gaseous ClF5⁻, doublet, anion of: chlorine pentafluoride; ωB97X-D3(BJ); shortest Cl-F distance (center to ligand): 1.751 Å; longest Cl-F distance (center to ligand): 2.157 Å; smallest F-Cl-F angle: 89 degrees; largest F-Cl-F angle: 179 degrees